Relaxed structures from a DFT study of the reaction O-InMe2* + H2O → O-InMe(OH)* + CH4 (co-reactant's ligand exchange; following O-H* + InMe3 → O-InMe2* + CH4; the grafted In is bonded to one O and one OH of the surface) on hydroxylated α-Al2O3(0001), with 15.3 bridging OH per nm²

They can include metastable forms, forms that only their symmetry keeps from distorting, and reference structures, such as a clean host or a free molecule. Many lattices were held, and may come from another functional. Learned potentials proposed many of the starting structures, and made any amorphous part.

A slab (49 Al, 2 C, 26 H, 1 In and 84 O atoms), relaxed in r2SCAN+rVV10 with the first 35 atoms held:
162
Lattice="12.5758 0 0 -6.2879 10.891 0 0 0 22.5" pbc="T T F"
Al 0.001 0 6
Al 8.085 1.556 6
Al 3.594 3.112 6
Al -0.897 4.668 6
Al 7.187 6.224 6
Al 2.696 7.78 6
Al -1.796 9.335 6
O 11.002 0.59 6.137
O 1.299 1.069 6.137
O 3.871 1.453 6.137
O 6.511 2.146 6.137
O 9.383 2.625 6.137
O -0.621 3.009 6.137
O 2.019 3.702 6.137
O 4.892 4.181 6.137
O 7.464 4.565 6.137
O -2.472 5.258 6.137
O 0.401 5.737 6.137
O 2.972 6.121 6.137
O 5.612 6.814 6.137
O -4.091 7.293 6.137
O -1.519 7.677 6.137
O 1.121 8.369 6.137
O 3.994 8.848 6.137
O 6.565 9.233 6.137
O -3.37 9.925 6.137
O -0.498 10.404 6.137
O 2.074 10.788 6.137
Al 5.39 1.038 7.002
Al 0.899 2.594 7.002
Al 8.984 4.149 7.002
Al 4.492 5.705 7.002
Al 0.001 7.261 7.002
Al -4.49 8.817 7.002
Al 3.594 10.373 7.002
Al 2.695 0.52 7.278
Al 10.781 2.076 7.279
Al 6.289 3.631 7.279
Al 1.796 5.186 7.28
Al -2.694 6.74 7.278
Al 5.391 8.299 7.279
Al 0.9 9.855 7.278
O 4.28 0.065 8.282
O 6.789 0.557 8.28
O 9.6 0.931 8.277
O -0.214 1.622 8.278
O 2.298 2.114 8.272
O 5.108 2.486 8.277
O 7.867 3.177 8.279
O 10.379 3.669 8.274
O 0.613 4.047 8.279
O 3.376 4.736 8.28
O 5.887 5.227 8.274
O 8.698 5.599 8.275
O -1.115 6.292 8.279
O 1.397 6.786 8.278
O 4.206 7.155 8.279
O 6.97 7.847 8.277
O -3.092 8.337 8.277
O -0.282 8.712 8.282
O 2.479 9.402 8.282
O 4.993 9.896 8.278
O -4.771 10.267 8.276
Al 8.089 1.556 9.149
Al 3.595 3.108 9.146
Al 7.184 6.221 9.147
Al 2.695 7.779 9.15
Al -1.798 9.333 9.148
Al 0.008 0.002 9.151
Al -0.905 4.666 9.162
Al 5.39 1.034 9.609
Al 0.894 2.596 9.607
Al 8.979 4.149 9.609
Al 4.484 5.706 9.609
Al -0.005 7.265 9.601
Al -4.491 8.819 9.603
Al 3.603 10.378 9.605
O 8.368 0.123 10.456
O 11.192 0.484 10.466
O 1.12 0.966 10.46
O 3.874 1.674 10.46
O 6.694 2.027 10.469
O 9.194 2.519 10.463
O -0.62 3.236 10.456
O 2.207 3.585 10.453
O 4.706 4.073 10.457
O 7.453 4.786 10.456
O -2.286 5.136 10.459
O 0.207 5.653 10.462
O 2.96 6.348 10.472
O 5.795 6.704 10.459
O 8.289 7.183 10.451
O -1.522 7.897 10.468
O 1.307 8.254 10.48
O 3.822 8.744 10.458
O 6.574 9.466 10.457
O -3.179 9.814 10.459
O -0.674 10.289 10.476
Al 2.704 0.519 11.388
Al 10.783 2.087 11.387
Al 6.287 3.625 11.386
Al 1.761 5.165 11.375
Al -2.723 6.717 11.365
Al 5.419 8.313 11.382
Al 0.924 9.855 11.367
Al -0.012 0.042 11.722
Al 8.064 1.576 11.718
Al 3.571 3.14 11.708
Al 7.145 6.239 11.717
Al 2.74 7.799 11.715
Al -1.818 9.339 11.708
Al -0.877 4.685 11.755
O 8.675 5.75 12.548
O 6.945 0.418 12.607
H 4.831 0.595 12.648
O 9.604 1.103 12.567
O -0.415 1.565 12.619
O 2.461 2.006 12.604
O 5.104 2.662 12.567
O 7.653 3.092 12.624
O -2.04 3.559 12.609
H 8.405 3.712 12.647
O 0.64 4.31 12.614
O 3.174 4.698 12.568
O 6.023 5.107 12.603
H 3.929 5.314 12.6
O -1.414 6.196 12.617
O 4.264 7.324 12.55
O 6.778 7.773 12.615
O -2.969 8.226 12.578
H 7.55 8.368 12.63
O -0.267 8.821 12.61
O 2.29 9.323 12.604
O 5.155 9.791 12.6
H 3.034 9.951 12.642
O -4.76 10.451 12.565
O -2.201 10.858 12.626
H 0.317 2.211 12.651
O 1.629 6.728 12.716
H -0.813 6.934 12.752
H 0.845 7.302 12.772
H 7.371 0.15 13.427
H 2.85 1.734 13.439
H -1.632 3.279 13.435
H 6.412 4.831 13.438
H 5.542 9.501 13.43
H 9.771 1.378 13.47
H 5.256 2.928 13.476
H 8.895 5.956 13.456
H 4.408 7.532 13.473
H -2.686 7.976 13.462
H -0.172 9.236 13.473
H -4.599 10.712 13.472
In 1.356 5.122 14.403
H -0.225 7.27 15.143
H 3.125 3.197 15.24
H 3.907 4.782 15.281
H -1.187 5.792 15.254
C 2.99 4.242 15.533
C -0.207 6.225 15.468
H -0.031 6.206 16.546
H 2.83 4.291 16.612

A slab (49 Al, 2 C, 26 H, 1 In and 84 O atoms), relaxed in r2SCAN+rVV10 with the first 35 atoms held:
162
Lattice="12.5758 0 0 -6.2879 10.891 0 0 0 22.5" pbc="T T F"
Al 0.001 0 6
Al 8.085 1.556 6
Al 3.594 3.112 6
Al -0.897 4.668 6
Al 7.187 6.224 6
Al 2.696 7.78 6
Al -1.796 9.335 6
O 11.002 0.59 6.137
O 1.299 1.069 6.137
O 3.871 1.453 6.137
O 6.511 2.146 6.137
O 9.383 2.625 6.137
O -0.621 3.009 6.137
O 2.019 3.702 6.137
O 4.892 4.181 6.137
O 7.464 4.565 6.137
O -2.472 5.258 6.137
O 0.401 5.737 6.137
O 2.972 6.121 6.137
O 5.612 6.814 6.137
O -4.091 7.293 6.137
O -1.519 7.677 6.137
O 1.121 8.369 6.137
O 3.994 8.848 6.137
O 6.565 9.233 6.137
O -3.37 9.925 6.137
O -0.498 10.404 6.137
O 2.074 10.788 6.137
Al 5.39 1.038 7.002
Al 0.899 2.594 7.002
Al 8.984 4.149 7.002
Al 4.492 5.705 7.002
Al 0.001 7.261 7.002
Al -4.49 8.817 7.002
Al 3.594 10.373 7.002
Al 2.695 0.518 7.278
Al 10.781 2.076 7.28
Al 6.291 3.632 7.278
Al 1.795 5.187 7.28
Al -2.693 6.741 7.279
Al 5.39 8.299 7.28
Al 0.899 9.854 7.277
O 4.277 0.067 8.277
O 6.789 0.56 8.276
O 9.6 0.931 8.277
O -0.214 1.621 8.277
O 2.297 2.116 8.277
O 5.11 2.491 8.277
O 7.869 3.178 8.279
O 10.38 3.671 8.276
O 0.617 4.043 8.282
O 3.378 4.734 8.281
O 5.887 5.225 8.281
O 8.699 5.599 8.277
O -1.116 6.291 8.277
O 1.399 6.781 8.275
O 4.206 7.153 8.282
O 6.969 7.845 8.28
O -3.095 8.338 8.276
O -0.284 8.712 8.273
O 2.482 9.402 8.276
O 4.992 9.893 8.277
O -4.774 10.267 8.277
Al 0.002 0 9.149
Al 8.09 1.556 9.148
Al 3.595 3.111 9.139
Al 2.691 7.779 9.147
Al -1.795 9.333 9.146
Al -0.902 4.667 9.164
Al 7.187 6.221 9.151
Al 5.396 1.035 9.602
Al 0.895 2.601 9.61
Al 8.986 4.151 9.609
Al 4.484 5.709 9.613
Al -0.004 7.264 9.604
Al -4.495 8.814 9.606
Al 3.593 10.371 9.607
O 3.875 1.676 10.448
O 0.199 5.631 10.446
O 1.311 8.268 10.442
O 8.362 0.12 10.458
O 11.188 0.475 10.464
O 1.114 0.967 10.459
O 6.699 2.033 10.462
O 9.194 2.517 10.461
O -0.626 3.227 10.455
O 2.218 3.594 10.476
O 4.706 4.081 10.479
O 7.462 4.788 10.461
O -2.286 5.137 10.47
O 2.965 6.327 10.477
O 5.796 6.699 10.47
O 8.297 7.184 10.461
O -1.521 7.903 10.458
O 3.813 8.738 10.462
O 6.567 9.459 10.462
O -3.186 9.812 10.458
O -0.684 10.298 10.46
Al 2.696 0.514 11.365
Al 10.778 2.076 11.378
Al 6.306 3.63 11.384
Al 1.74 5.181 11.39
Al -2.691 6.729 11.38
Al 5.398 8.297 11.388
Al 0.901 9.847 11.378
Al 12.556 0.026 11.718
Al 8.066 1.57 11.715
Al 3.603 3.115 11.689
Al 7.164 6.243 11.721
Al 2.687 7.799 11.707
Al -1.822 9.35 11.712
Al -0.886 4.677 11.76
O 1.529 6.695 12.525
O 6.943 0.437 12.606
H 4.835 0.592 12.626
O 9.607 1.094 12.56
O -0.422 1.553 12.615
O 2.479 2.006 12.599
H 0.303 2.204 12.605
O 5.131 2.645 12.553
O 7.669 3.093 12.624
O -2.047 3.55 12.611
H 8.429 3.703 12.648
O 0.634 4.253 12.6
O 6.043 5.104 12.614
O 8.703 5.765 12.566
O -1.332 6.22 12.619
H -0.579 6.838 12.621
O 4.218 7.314 12.572
O 6.767 7.766 12.625
O -2.95 8.223 12.599
H 7.529 8.373 12.645
O -0.281 8.884 12.567
O 2.275 9.315 12.619
O 5.15 9.778 12.61
H 3.024 9.938 12.646
O -4.762 10.452 12.561
O -2.218 10.88 12.613
O 3.184 4.608 12.714
H 3.908 5.267 12.768
H 7.353 0.147 13.426
H 2.895 1.644 13.387
H -1.651 3.259 13.437
H 6.461 4.816 13.431
H -2.552 7.935 13.425
H 5.553 9.489 13.434
H 9.774 1.357 13.466
H 5.328 2.862 13.464
H 8.875 6.03 13.47
H 1.576 6.602 13.479
H 4.359 7.612 13.473
H -0.133 9.184 13.465
H -4.592 10.702 13.471
In 1.667 4.196 14.383
H 1.014 1.623 14.984
H 2.574 6.701 15.297
H 0.8 6.657 15.394
H 2.706 1.875 15.485
C 1.704 2.317 15.469
C 1.712 6.068 15.534
H 1.396 2.468 16.506
H 1.778 5.806 16.592

A slab (49 Al, 1 C, 24 H, 1 In and 85 O atoms), relaxed in r2SCAN+rVV10 with the first 35 atoms held:
160
Lattice="12.5758 0 0 -6.2879 10.891 0 0 0 22.5" pbc="T T F"
Al 0.001 0 6
Al 8.085 1.556 6
Al 3.594 3.112 6
Al -0.897 4.668 6
Al 7.187 6.224 6
Al 2.696 7.78 6
Al -1.796 9.335 6
O 11.002 0.59 6.137
O 1.299 1.069 6.137
O 3.871 1.453 6.137
O 6.511 2.146 6.137
O 9.383 2.625 6.137
O -0.621 3.009 6.137
O 2.019 3.702 6.137
O 4.892 4.181 6.137
O 7.464 4.565 6.137
O -2.472 5.258 6.137
O 0.401 5.737 6.137
O 2.972 6.121 6.137
O 5.612 6.814 6.137
O -4.091 7.293 6.137
O -1.519 7.677 6.137
O 1.121 8.369 6.137
O 3.994 8.848 6.137
O 6.565 9.233 6.137
O -3.37 9.925 6.137
O -0.498 10.404 6.137
O 2.074 10.788 6.137
Al 5.39 1.038 7.002
Al 0.899 2.594 7.002
Al 8.984 4.149 7.002
Al 4.492 5.705 7.002
Al 0.001 7.261 7.002
Al -4.49 8.817 7.002
Al 3.594 10.373 7.002
Al 2.694 0.52 7.279
Al 10.781 2.075 7.28
Al 6.289 3.631 7.279
Al 1.796 5.185 7.278
Al -2.694 6.741 7.278
Al 5.392 8.299 7.279
Al 0.899 9.856 7.277
O 4.279 0.065 8.28
O 6.788 0.557 8.279
O 9.599 0.931 8.276
O -0.214 1.623 8.276
O 2.297 2.116 8.272
O 5.109 2.488 8.278
O 7.867 3.176 8.279
O 10.378 3.67 8.276
O 0.613 4.049 8.278
O 3.381 4.736 8.276
O 5.888 5.226 8.278
O 8.698 5.598 8.278
O -1.117 6.292 8.277
O 1.398 6.784 8.277
O 4.208 7.154 8.278
O 6.97 7.846 8.278
O -3.093 8.336 8.278
O -0.284 8.711 8.28
O 2.48 9.401 8.279
O 4.994 9.896 8.277
O -4.771 10.266 8.274
Al 8.087 1.555 9.15
Al 3.594 3.109 9.142
Al 2.696 7.778 9.144
Al -1.801 9.335 9.149
Al 0.01 0.004 9.152
Al -0.906 4.665 9.16
Al 7.187 6.222 9.15
Al 5.387 1.033 9.612
Al 0.899 2.594 9.612
Al 8.978 4.148 9.612
Al 4.493 5.702 9.605
Al -0.009 7.271 9.595
Al -4.491 8.82 9.607
Al 3.603 10.377 9.604
O 2.217 3.61 10.441
O 8.368 0.12 10.456
O 11.19 0.481 10.464
O 1.115 0.96 10.454
O 3.867 1.67 10.453
O 6.695 2.025 10.469
O 9.194 2.518 10.464
O -0.62 3.238 10.455
O 4.702 4.076 10.474
O 7.453 4.783 10.462
O -2.287 5.136 10.47
O 0.194 5.655 10.454
O 2.973 6.337 10.467
O 5.796 6.701 10.463
O 8.289 7.18 10.455
O -1.523 7.893 10.471
O 1.31 8.255 10.465
O 3.821 8.739 10.456
O 6.574 9.461 10.461
O -3.182 9.814 10.462
O -0.674 10.284 10.471
Al 1.749 5.187 11.337
Al 2.699 0.518 11.422
Al 10.784 2.083 11.383
Al 6.288 3.621 11.398
Al -2.724 6.716 11.374
Al 5.417 8.308 11.383
Al 0.923 9.849 11.364
Al -0.014 0.037 11.721
Al 8.064 1.57 11.719
Al 3.576 3.107 11.699
Al 7.146 6.236 11.721
Al 2.736 7.795 11.706
Al -1.818 9.342 11.707
Al -0.882 4.686 11.757
O 2.44 2.01 12.543
O 6.948 0.41 12.606
O 9.606 1.099 12.564
O -0.418 1.561 12.614
H 0.327 2.192 12.624
O 5.11 2.652 12.556
O 7.66 3.088 12.628
O -2.033 3.556 12.616
H 8.415 3.703 12.65
O 0.65 4.291 12.585
O 3.193 4.673 12.643
O 6.022 5.105 12.611
O 8.677 5.748 12.555
O -1.398 6.197 12.648
O 1.644 6.683 12.644
O 4.258 7.315 12.556
O 6.777 7.77 12.618
O -2.969 8.221 12.572
H 7.542 8.373 12.636
O -0.267 8.808 12.602
O 2.287 9.311 12.605
O 5.149 9.784 12.601
H 3.031 9.94 12.644
O -4.773 10.452 12.588
O -2.207 10.843 12.627
H 4.798 0.606 12.678
H 3.953 5.294 12.66
H -0.81 6.958 12.717
H 0.84 7.211 12.754
H 7.37 0.141 13.428
H -1.612 3.255 13.428
H 6.41 4.812 13.44
H 5.554 9.505 13.427
H 9.774 1.37 13.468
H 2.491 2.024 13.524
H 5.208 2.836 13.491
H 8.884 5.965 13.463
H 4.386 7.582 13.467
H -2.702 7.993 13.465
H -0.161 9.217 13.466
H -4.602 10.782 13.473
In 1.684 4.752 14.291
O 2.394 2.913 14.969
H 0.387 6.639 15.723
H 2.124 6.98 15.745
H 2.315 2.762 15.914
C 1.375 6.193 15.85
H 1.447 5.751 16.844

A slab (49 Al, 1 C, 24 H, 1 In and 85 O atoms), relaxed in r2SCAN+rVV10 with the first 35 atoms held:
160
Lattice="12.5758 0 0 -6.2879 10.891 0 0 0 22.5" pbc="T T F"
Al 0.001 0 6
Al 8.085 1.556 6
Al 3.594 3.112 6
Al -0.897 4.668 6
Al 7.187 6.224 6
Al 2.696 7.78 6
Al -1.796 9.335 6
O 11.002 0.59 6.137
O 1.299 1.069 6.137
O 3.871 1.453 6.137
O 6.511 2.146 6.137
O 9.383 2.625 6.137
O -0.621 3.009 6.137
O 2.019 3.702 6.137
O 4.892 4.181 6.137
O 7.464 4.565 6.137
O -2.472 5.258 6.137
O 0.401 5.737 6.137
O 2.972 6.121 6.137
O 5.612 6.814 6.137
O -4.091 7.293 6.137
O -1.519 7.677 6.137
O 1.121 8.369 6.137
O 3.994 8.848 6.137
O 6.565 9.233 6.137
O -3.37 9.925 6.137
O -0.498 10.404 6.137
O 2.074 10.788 6.137
Al 5.39 1.038 7.002
Al 0.899 2.594 7.002
Al 8.984 4.149 7.002
Al 4.492 5.705 7.002
Al 0.001 7.261 7.002
Al -4.49 8.817 7.002
Al 3.594 10.373 7.002
Al 2.696 0.519 7.277
Al 10.78 2.077 7.279
Al 6.289 3.632 7.276
Al 1.795 5.188 7.282
Al -2.692 6.741 7.277
Al 5.389 8.297 7.279
Al 0.9 9.852 7.278
O 4.277 0.067 8.278
O 6.79 0.558 8.276
O 9.602 0.93 8.28
O -0.214 1.618 8.28
O 2.295 2.111 8.282
O 5.106 2.486 8.276
O 7.867 3.178 8.273
O 10.382 3.671 8.273
O 0.616 4.04 8.281
O 3.375 4.734 8.28
O 5.886 5.227 8.273
O 8.697 5.601 8.272
O -1.113 6.291 8.274
O 1.399 6.783 8.276
O 4.207 7.156 8.281
O 6.97 7.847 8.278
O -3.094 8.339 8.273
O -0.279 8.712 8.274
O 2.482 9.402 8.282
O 4.991 9.896 8.282
O -4.773 10.27 8.28
Al 0.001 0.001 9.139
Al 8.087 1.558 9.144
Al 3.593 3.112 9.143
Al 7.184 6.219 9.146
Al -1.788 9.33 9.144
Al -0.898 4.67 9.163
Al 2.692 7.775 9.159
Al 5.393 1.035 9.602
Al 0.896 2.605 9.617
Al 8.985 4.156 9.601
Al 4.478 5.709 9.612
Al 0.003 7.255 9.611
Al -4.489 8.81 9.598
Al 3.592 10.371 9.612
O 9.184 2.514 10.442
O -2.284 5.146 10.446
O 8.366 0.121 10.468
O 11.187 0.483 10.493
O 1.107 0.971 10.487
O 3.873 1.678 10.46
O 6.694 2.03 10.458
O -0.629 3.211 10.454
O 2.211 3.582 10.481
O 4.714 4.075 10.454
O 7.462 4.789 10.451
O 0.207 5.629 10.456
O 2.965 6.342 10.473
O 5.798 6.698 10.463
O 8.297 7.186 10.457
O -1.521 7.904 10.452
O 1.31 8.261 10.462
O 3.813 8.744 10.469
O 6.565 9.454 10.452
O -3.181 9.811 10.451
O -0.682 10.298 10.46
Al 2.711 0.508 11.346
Al 10.753 2.104 11.361
Al 6.302 3.629 11.376
Al 1.763 5.18 11.446
Al -2.688 6.732 11.37
Al 5.391 8.285 11.381
Al 0.903 9.846 11.387
Al 8.059 1.568 11.708
Al 3.599 3.157 11.696
Al 7.168 6.237 11.715
Al 2.679 7.793 11.731
Al -1.815 9.344 11.712
Al 6.293 10.873 11.696
Al -0.903 4.681 11.752
O 8.709 5.764 12.547
O -4.731 10.434 12.536
O 6.933 0.443 12.601
H 4.868 0.573 12.617
O 9.594 1.141 12.62
O 5.124 2.657 12.558
O 7.673 3.098 12.607
O 10.522 3.542 12.552
H 8.437 3.705 12.61
O 0.609 4.313 12.606
O 3.182 4.646 12.635
O 6.049 5.104 12.604
O -1.348 6.224 12.61
O 1.533 6.697 12.592
H -0.569 6.807 12.645
O 4.228 7.323 12.565
O 6.774 7.763 12.617
O -2.953 8.229 12.599
H 7.552 8.35 12.623
O -0.278 8.885 12.56
O 2.274 9.323 12.627
O 5.174 9.768 12.627
O -2.206 10.885 12.61
O -0.393 1.468 12.702
O 2.514 1.99 12.658
H 3.921 5.278 12.671
H 3.021 9.944 12.675
H 3.084 1.599 13.337
H 7.322 0.167 13.436
H 11.588 1.207 13.423
H 6.462 4.816 13.424
H -2.545 7.912 13.411
H 5.603 9.417 13.414
H 9.62 1.598 13.47
H 5.283 2.944 13.458
H -1.85 3.354 13.506
H 8.908 5.977 13.459
H 1.751 6.362 13.464
H 4.379 7.562 13.48
H -0.101 9.113 13.473
H -4.495 10.555 13.456
In 0.814 2.889 13.995
O -1.176 2.681 14.834
H 3.054 3.008 15.544
C 2.095 2.505 15.688
H -1.292 2.993 15.735
H 2.273 1.43 15.787
H 1.642 2.859 16.615

A slab (49 Al, 1 C, 24 H, 1 In and 85 O atoms), relaxed in r2SCAN+rVV10 with the first 35 atoms held:
160
Lattice="12.5758 0 0 -6.2879 10.891 0 0 0 22.5" pbc="T T F"
Al 0.001 0 6
Al 8.085 1.556 6
Al 3.594 3.112 6
Al -0.897 4.668 6
Al 7.187 6.224 6
Al 2.696 7.78 6
Al -1.796 9.335 6
O 11.002 0.59 6.137
O 1.299 1.069 6.137
O 3.871 1.453 6.137
O 6.511 2.146 6.137
O 9.383 2.625 6.137
O -0.621 3.009 6.137
O 2.019 3.702 6.137
O 4.892 4.181 6.137
O 7.464 4.565 6.137
O -2.472 5.258 6.137
O 0.401 5.737 6.137
O 2.972 6.121 6.137
O 5.612 6.814 6.137
O -4.091 7.293 6.137
O -1.519 7.677 6.137
O 1.121 8.369 6.137
O 3.994 8.848 6.137
O 6.565 9.233 6.137
O -3.37 9.925 6.137
O -0.498 10.404 6.137
O 2.074 10.788 6.137
Al 5.39 1.038 7.002
Al 0.899 2.594 7.002
Al 8.984 4.149 7.002
Al 4.492 5.705 7.002
Al 0.001 7.261 7.002
Al -4.49 8.817 7.002
Al 3.594 10.373 7.002
Al 2.695 0.518 7.278
Al 10.78 2.075 7.28
Al 6.291 3.632 7.278
Al 1.795 5.188 7.279
Al -2.693 6.742 7.279
Al 5.39 8.298 7.28
Al 0.9 9.853 7.277
O 4.276 0.068 8.28
O 6.788 0.559 8.276
O 9.601 0.931 8.276
O -0.212 1.62 8.278
O 2.298 2.116 8.279
O 5.108 2.489 8.278
O 7.869 3.178 8.277
O 10.38 3.671 8.274
O 0.618 4.042 8.282
O 3.378 4.734 8.278
O 5.888 5.226 8.279
O 8.699 5.6 8.276
O -1.116 6.291 8.275
O 1.398 6.781 8.273
O 4.207 7.153 8.281
O 6.97 7.847 8.281
O -3.095 8.34 8.276
O -0.284 8.713 8.273
O 2.483 9.401 8.276
O 4.992 9.892 8.278
O -4.774 10.269 8.28
Al -0.001 -0.001 9.149
Al 8.091 1.555 9.147
Al 3.594 3.114 9.134
Al -1.795 9.332 9.147
Al -0.903 4.668 9.16
Al 7.188 6.222 9.152
Al 2.692 7.777 9.154
Al 5.397 1.034 9.601
Al 0.896 2.604 9.61
Al 8.986 4.152 9.606
Al 4.487 5.712 9.612
Al -0.004 7.264 9.604
Al -4.496 8.814 9.608
Al 3.592 10.365 9.608
O 0.197 5.629 10.443
O 1.31 8.264 10.441
O 8.361 0.12 10.455
O 11.189 0.474 10.462
O 1.118 0.976 10.469
O 3.872 1.675 10.458
O 6.698 2.033 10.46
O 9.193 2.516 10.457
O -0.631 3.223 10.45
O 2.222 3.59 10.481
O 4.713 4.079 10.47
O 7.466 4.791 10.458
O -2.286 5.137 10.468
O 2.965 6.325 10.467
O 5.799 6.702 10.469
O 8.3 7.186 10.462
O -1.524 7.904 10.455
O 3.809 8.734 10.467
O 6.568 9.462 10.468
O -3.188 9.813 10.463
O -0.687 10.298 10.461
Al 2.695 0.511 11.358
Al 10.772 2.073 11.373
Al 6.315 3.634 11.379
Al 1.741 5.198 11.387
Al -2.685 6.73 11.381
Al 5.39 8.295 11.401
Al 0.903 9.844 11.376
Al 12.554 0.024 11.721
Al 8.063 1.568 11.714
Al 3.621 3.119 11.678
Al 7.168 6.248 11.721
Al 2.671 7.785 11.726
Al -1.819 9.349 11.717
Al -0.891 4.672 11.752
O 5.145 2.649 12.549
O 1.536 6.673 12.548
O 4.075 0.001 12.613
O 6.935 0.44 12.6
H 4.861 0.578 12.612
O 9.604 1.091 12.556
O -0.427 1.552 12.617
H 0.279 2.221 12.579
O 7.675 3.094 12.621
O 10.524 3.547 12.604
H 8.438 3.699 12.644
O 0.635 4.226 12.576
O 6.049 5.106 12.611
O 8.708 5.767 12.563
O -1.324 6.213 12.615
H -0.549 6.803 12.634
O 4.217 7.308 12.566
O 6.77 7.768 12.627
O -2.945 8.223 12.604
H 7.533 8.373 12.65
O -0.277 8.884 12.553
O 2.269 9.318 12.615
O 5.149 9.781 12.612
H 3.024 9.932 12.642
O -4.757 10.474 12.568
O 2.519 2.033 12.682
O 3.196 4.604 12.692
H 3.892 5.288 12.784
H 7.329 0.142 13.425
H 3.051 1.579 13.351
H -1.667 3.263 13.437
H 6.465 4.823 13.43
H -2.541 7.929 13.426
H 5.529 9.481 13.443
H 9.773 1.348 13.463
H 5.347 2.88 13.456
H 8.882 6.025 13.469
H 1.657 6.541 13.518
H 4.318 7.519 13.496
H -0.083 9.09 13.467
H -4.611 10.751 13.474
In 1.739 4 14.268
O 2.036 5.915 15.023
H 0.977 1.678 15.4
C 1.704 2.424 15.725
H 2.689 1.956 15.793
H 1.575 6.11 15.843
H 1.431 2.8 16.712

A slab (49 Al, 1 C, 24 H, 1 In and 85 O atoms), relaxed in r2SCAN+rVV10 with the first 35 atoms held:
160
Lattice="12.5758 0 0 -6.2879 10.891 0 0 0 22.5" pbc="T T F"
Al 0.001 0 6
Al 8.085 1.556 6
Al 3.594 3.112 6
Al -0.897 4.668 6
Al 7.187 6.224 6
Al 2.696 7.78 6
Al -1.796 9.335 6
O 11.002 0.59 6.137
O 1.299 1.069 6.137
O 3.871 1.453 6.137
O 6.511 2.146 6.137
O 9.383 2.625 6.137
O -0.621 3.009 6.137
O 2.019 3.702 6.137
O 4.892 4.181 6.137
O 7.464 4.565 6.137
O -2.472 5.258 6.137
O 0.401 5.737 6.137
O 2.972 6.121 6.137
O 5.612 6.814 6.137
O -4.091 7.293 6.137
O -1.519 7.677 6.137
O 1.121 8.369 6.137
O 3.994 8.848 6.137
O 6.565 9.233 6.137
O -3.37 9.925 6.137
O -0.498 10.404 6.137
O 2.074 10.788 6.137
Al 5.39 1.038 7.002
Al 0.899 2.594 7.002
Al 8.984 4.149 7.002
Al 4.492 5.705 7.002
Al 0.001 7.261 7.002
Al -4.49 8.817 7.002
Al 3.594 10.373 7.002
Al 2.694 0.52 7.279
Al 10.781 2.076 7.28
Al 6.289 3.631 7.279
Al 1.796 5.185 7.278
Al -2.694 6.741 7.278
Al 5.392 8.299 7.279
Al 0.899 9.856 7.277
O 4.279 0.065 8.28
O 6.788 0.557 8.279
O 9.599 0.931 8.276
O -0.214 1.624 8.276
O 2.297 2.116 8.272
O 5.109 2.488 8.278
O 7.867 3.176 8.279
O 10.378 3.67 8.276
O 0.613 4.049 8.279
O 3.381 4.736 8.276
O 5.888 5.226 8.278
O 8.698 5.598 8.278
O -1.117 6.292 8.278
O 1.398 6.784 8.277
O 4.208 7.154 8.279
O 6.97 7.846 8.278
O -3.093 8.336 8.277
O -0.284 8.711 8.28
O 2.48 9.401 8.279
O 4.994 9.896 8.277
O -4.771 10.265 8.274
Al 8.087 1.555 9.15
Al 3.595 3.109 9.142
Al 2.696 7.779 9.145
Al -1.801 9.335 9.148
Al 0.009 0.004 9.152
Al -0.906 4.665 9.16
Al 7.187 6.221 9.15
Al 5.387 1.033 9.612
Al 0.899 2.594 9.612
Al 8.978 4.148 9.612
Al 4.492 5.702 9.605
Al -0.009 7.271 9.595
Al -4.491 8.82 9.607
Al 3.602 10.377 9.604
O 2.217 3.61 10.442
O 8.368 0.12 10.456
O 11.19 0.481 10.463
O 1.115 0.96 10.454
O 3.867 1.67 10.453
O 6.695 2.025 10.469
O 9.194 2.518 10.464
O -0.62 3.238 10.455
O 4.702 4.076 10.474
O 7.453 4.783 10.462
O -2.287 5.136 10.47
O 0.195 5.655 10.455
O 2.972 6.337 10.468
O 5.796 6.701 10.463
O 8.289 7.18 10.455
O -1.523 7.893 10.471
O 1.31 8.254 10.466
O 3.821 8.739 10.456
O 6.573 9.461 10.461
O -3.182 9.814 10.462
O -0.674 10.284 10.47
Al 1.75 5.187 11.339
Al 2.699 0.518 11.42
Al 10.784 2.083 11.383
Al 6.289 3.621 11.398
Al -2.724 6.716 11.374
Al 5.417 8.308 11.383
Al 0.922 9.849 11.365
Al -0.014 0.036 11.72
Al 8.064 1.571 11.719
Al 3.576 3.107 11.698
Al 7.146 6.237 11.721
Al 2.735 7.796 11.708
Al -1.818 9.343 11.707
Al -0.881 4.686 11.758
O 2.44 2.01 12.543
O 6.948 0.41 12.606
O 9.606 1.1 12.564
O -0.418 1.561 12.613
H 0.329 2.19 12.624
O 5.11 2.651 12.555
O 7.66 3.088 12.628
O -2.032 3.556 12.617
O 0.65 4.291 12.587
O 3.194 4.672 12.643
O 6.022 5.105 12.611
O 8.678 5.748 12.555
O -1.397 6.198 12.648
O 1.645 6.683 12.649
O 4.258 7.315 12.556
O 6.776 7.77 12.618
O -2.969 8.221 12.572
H 7.54 8.374 12.637
O -0.267 8.811 12.602
O 2.287 9.311 12.606
O 5.148 9.784 12.6
H 3.031 9.94 12.644
O -4.773 10.451 12.588
O -2.207 10.844 12.626
H 4.797 0.607 12.677
H 8.414 3.704 12.65
H 3.954 5.294 12.66
H -0.81 6.959 12.713
H 0.841 7.208 12.762
H 7.372 0.14 13.427
H -1.609 3.254 13.428
H 6.409 4.813 13.441
H 5.55 9.506 13.429
H 9.773 1.372 13.468
H 2.5 2.017 13.523
H 5.209 2.835 13.491
H 8.886 5.967 13.464
H 4.386 7.58 13.467
H -2.699 7.992 13.464
H -0.164 9.222 13.466
H -4.604 10.782 13.473
In 1.688 4.744 14.293
O 2.398 2.905 14.971
H 0.384 6.597 15.768
H 2.118 6.957 15.783
H 2.346 2.77 15.92
C 1.378 6.16 15.878
H 1.464 5.697 16.862
